## hydrogenated amorphous silicon carbonitride (SiCN:H) with 39% H (modelled as Si36N22C28H54), reaction Si-C + HBr → Si-Br + H-C of one molecule with one Si-C bond, at one 1.89 Å bond picked for a low transition state, with the attacked Si bonded to 1 H, 2 N and 1 C, and the leaving C to 1 H and 3 Si at angles of 99°, 112° and 124° to the bond, before the molecule comes
r2SCAN+rVV10 results
remark: the glass is a bond-switching model
Bader charge of the attacked Si: 2.89 e
Bader charge of the leaving C: -2.05 e

## densified a-SiO2, reaction Si-O + H2O → Si-OH + H-O of one molecule with one Si-O bond, in the transition-state structure for one 1.62 Å bond of the attacked SiO4 unit, selected for a low-energy TS, the leaving O bridging 2 Si at an angle of 138°
r2SCAN+rVV10 results
remark: the glass is a bond-switching model
Bader charge of the attacked Si: 3.28 e
Bader charge of the leaving O: -1.53 e
Bader charge of the molecule's O: -1.43 e
Bader charge of the transferred H: 0.65 e

## organosilicate glass (SiCOH) in porous form (methyl:Si = 2:3, cell formula Si27C18O45H54), reaction Si-O + NH3 → Si-NH2 + H-O of one molecule with one Si-O bond, state: product, site: one bond picked for low ETS, r = 1.64 Å, attacked Si coordination: 3 O + 1 C, leaving O coordination: 2 Si at 131° to the bond
r2SCAN+rVV10 results
remark: the glass is a bond-switching model
Bader charge of the attacked Si: 3.11 e
Bader charge of the leaving O: -1.50 e
Bader charge of the molecule's N: -1.59 e
Bader charge of the transferred H: 0.64 e

## amorphous silicon oxyfluoride (SiOF) whose F atomic fraction is 7% (represented by Si36F8O68), reaction Si-O + H2O → Si-OH + H-O of one molecule with one Si-O bond, local environment of one typical 1.62 Å bond before the molecule approaches: 4 O around the attacked Si, 2 Si around the departing O, with a 135° bond angle at the latter
r2SCAN+rVV10 results
remark: the glass is a bond-switching model
Bader charge of the attacked Si: 3.26 e
Bader charge of the leaving O: -1.63 e